Computed values

clean Si₀.₅Ge₀.₅(001)-(2×1) strained to Si (−2.0%), reaction SiH3CH3(g) → SiH2CH3* + H* (dissociative adsorption) at the two atoms of one dimer (bare Si and bare Si), cell cross-section 2.36 nm² parallel to the surface
functional: transition-state theory on HSE06-D3(BJ)//r2SCAN+rVV10
remark: r2SCAN+rVV10 missed its lab check on barriers; one random arrangement of the alloy
log k (base 10, s⁻¹) referenced to the adsorbed state, T = 800 °C: 10.4
log k (base 10, s⁻¹) referenced to the adsorbed state, T = 1000 °C: 10.7

H-covered Ge(110) with one adatom bound to each topmost Ge, etch step (*Ge)(*GeH)2GeF + HF(g) + H2O(g) → (*Ge)(*GeH)GeF2 + *GeH2 + H2O(g) (HF breaking the Ge-Ge chain bond, with H2O as the proton's relay), computational cell spanning 1.36 nm² in the surface plane
functional: transition-state theory on HSE06-D3(BJ)//r2SCAN+rVV10 with a ωB97M-V cluster correction
remark: r2SCAN+rVV10 missed its lab check on barriers
decadic logarithm of the barrier-crossing rate constant in s⁻¹ from the adsorbed state at 25 °C: -30.8
decadic logarithm of the barrier-crossing rate constant in s⁻¹ from the adsorbed state at 250 °C: -12.6
decadic logarithm of the barrier-crossing rate constant in s⁻¹ from the adsorbed state at 600 °C: -2.8

clean Si(001)-2×1, reaction Si2H6(g) → Si2H5* + H* (dissociative adsorption) at the two atoms of one dimer (bare Si and bare Si), 2.36 nm² cell
functional: transition-state theory on rev-vdW-DF2//r2SCAN+rVV10
remark: r2SCAN+rVV10 missed its lab check on barriers
log k (base 10, s⁻¹) referenced to the adsorbed state, T = 800 °C: 10.5
log k (base 10, s⁻¹) referenced to the adsorbed state, T = 1000 °C: 10.7

α-cristobalite SiO₂(101) with single silanols (one OH per surface Si) at 4.9 per nm², reaction O-Hf(NEtMe)3* → O-Hf(NEtMe)(NMeCHMe)* + HNEtMe (hydrogen transfer between ligands; following O-H* + Hf(NEtMe)4 → O-Hf(NEtMe)3* + HNEtMe; the grafted Hf is bonded to one O and one OH of the surface), cell cross-section 1.63 nm² parallel to the surface
functional: transition-state theory on r2SCAN+rVV10
remark: not checked against measurements; the products lie above the transition state
base-10 logarithm of the barrier-crossing rate constant in s⁻¹ at 100 °C: -4.6
base-10 logarithm of the barrier-crossing rate constant in s⁻¹ at 200 °C: -0.9
base-10 logarithm of the barrier-crossing rate constant in s⁻¹ at 300 °C: 1.6
base-10 logarithm of the barrier-crossing rate constant in s⁻¹ at 400 °C: 3.3